Simulation summary

## Cd₄Sr₂Ba₂Si₃Ge [I4mm]
DFT-LDA results
density of states within about 0.4 eV of the Fermi level: 0.271 states/eV per atom

## SnGe₄C₇ [P3m1]
DFT (PBEsol) results
density of states within about 0.4 eV of the Fermi level: 0.171 states/eV per atom

## MoTiW₂S₈ [Pmm2]
HSE06 hybrid DFT results
density of states within about 0.4 eV of the Fermi level: 0.172 states/eV per atom

## CrAu5 [Cmmm], -2.25% biaxial strain in the (001) plane, other dimensions held
r2SCAN+rVV10 results
density of states within about 0.4 eV of the Fermi level: 0.308 states/eV per atom
largest spin moment on one atom: 3.894 μB

## Co₂RhTi₃ [P4/mmm]
DFT (PBEsol) results
density of states within about 0.4 eV of the Fermi level: 1.202 states/eV per atom
spin polarisation near the Fermi level: 2.51 %

## WNb₃O₆ [R3]
DFT-LDA results
density of states within about 0.4 eV of the Fermi level: 0.623 states/eV per atom

## GaPt [Pm3̄m]
rSCAN results
density of states within about 0.4 eV of the Fermi level: 0.389 states/eV per atom

## SnHf₂ [Fmmm]
DFT (PBEsol) results
remark: doubtful: it relaxed to a cell whose proportions differ from the given one's by over 8%
density of states within about 0.4 eV of the Fermi level: 0.633 states/eV per atom
highest zone-centre vibration of the computed cell: 181.3 cm⁻¹

## NbSiSe [P4/nmm]
DFT-LDA results
density of states within about 0.4 eV of the Fermi level: 0.457 states/eV per atom

## AlGa₃NSbAs₂ [Pm]
SOGGA11 results
density of states within about 0.4 eV of the Fermi level: 0.172 states/eV per atom
energy of mixing from Ga3AlNAs3 and Ga3AlNSb3 in the Pm structure: 26.35 meV/atom

## Al₂Rh₂Y [Fmmm]
vdW-DF2 results
density of states within about 0.4 eV of the Fermi level: 0.537 states/eV per atom

## Rh₆LiSi₄ [P6̄m2]
HSE06 hybrid DFT results
density of states within about 0.4 eV of the Fermi level: 0.289 states/eV per atom

## NiCu₂Y₆Mg₃ [Cmmm], (010) in-plane biaxial strain of -1%
optB88-vdW results
density of states within about 0.4 eV of the Fermi level: 0.858 states/eV per atom

## Zr₂Hf₂Se₅Te₃ [Pm]
r2SCAN+D3(BJ) results
density of states within about 0.4 eV of the Fermi level: 0.146 states/eV per atom
highest zone-centre vibration of the computed cell: 236.4 cm⁻¹

## Y3ZnCd2In6 [C2/m]
HSE06 hybrid DFT results
density of states within about 0.4 eV of the Fermi level: 0.305 states/eV per atom
highest zone-centre vibration of the computed cell: 179.8 cm⁻¹
energy of mixing from YZnIn2 and YCdIn2 in the P4/mmm structure: 2.686 meV/atom

## Mo₂CrSi [Ama2]
HSE12s+SOC results
density of states within about 0.4 eV of the Fermi level: 0.425 states/eV per atom
energy of mixing from Mo3Si and Cr3Si in the Pm-3n structure: 53.32 meV/atom

## TiZr₃N₂ [Amm2]
r2SCAN meta-GGA results
density of states within about 0.4 eV of the Fermi level: 0.485 states/eV per atom
highest zone-centre vibration of the computed cell: 551.5 cm⁻¹
energy of mixing from Zr2N and Ti2N in the Pnnm structure: 36.92 meV/atom

## SnIn₅Ni₆ [R32]
r2SCAN+rVV10 results
density of states within about 0.4 eV of the Fermi level: 0.501 states/eV per atom
energy of mixing from NiSn and NiIn in the P63/mmc structure: -3.519 meV/atom

## Zr₂Sc₈CdMg [I4/mmm], (110) in-plane biaxial strain of +0.8%
HSE06 hybrid DFT results
density of states within about 0.4 eV of the Fermi level: 1.043 states/eV per atom
energy relative to the unstrained cell: 1.329 meV/atom
mean in-plane stress, positive in tension: 1.071 GPa

## Al₅N₄P [Imm2]
r2SCAN+SOC results
density of states within about 0.4 eV of the Fermi level: 0.038 states/eV per atom

## HfTiZn2 [P4/mmm]
DFT (PBEsol) results
density of states within about 0.4 eV of the Fermi level: 0.867 states/eV per atom
highest zone-centre vibration of the computed cell: 262.4 cm⁻¹

## Zn₂Au₂CaSr [C2/m]
HSE06 hybrid DFT results
density of states within about 0.4 eV of the Fermi level: 0.467 states/eV per atom

## Cu₄PdSc [F4̄3m]
HSEsol results
density of states within about 0.4 eV of the Fermi level: 0.463 states/eV per atom
highest zone-centre vibration of the computed cell: 339.2 cm⁻¹

## VMn₃Se₈ [P3̄m1]
vdW-DF-cx results
density of states within about 0.4 eV of the Fermi level: 0.614 states/eV per atom
spin polarisation near the Fermi level: 12.26 %
largest spin moment on one atom: 2.996 μB